Calculated properties

Within r²SCAN+rVV10, MgB$_2$C$_2$ (Cmce) is found to have a density of 2.45 g/cm³, an E$_{hull}$ (compound itself excluded from the hull) of -115 meV/atom and an atomisation energy per atom of 6.19 eV per atom.

Ca4Al2N (I41/amd) was studied in DFT (r2SCAN), where its density equals 2.27 g/cm³, its E$_{hull}$ (compound itself excluded from the hull) equals -3 meV/atom, its atomisation energy per atom equals 3.48 eV per atom and its DOS at the Fermi level equals 0.27 per eV per atom.

Within r²SCAN+rVV10, CrBr$_3$ (C2/m) is found to have a density of 4.55 g/cm³, an E$_{hull}$ (compound itself excluded from the hull) of -249 meV/atom and an atomisation energy per atom of 3.12 eV per atom. As measured, CrBr3 (R-3) has a density of 4.68 g/cm³ and a cohesive energy of 2.94 eV per atom (heats of formation).

Ga$_3$AuY$_2$ (P3m1) was studied in DFT (r2SCAN), where its density equals 7.79 g/cm³, its E$_{hull}$ (compound itself excluded from the hull) equals 29 meV/atom, its atomisation energy per atom equals 4.18 eV per atom and its DOS at the Fermi level equals 0.20 per eV per atom.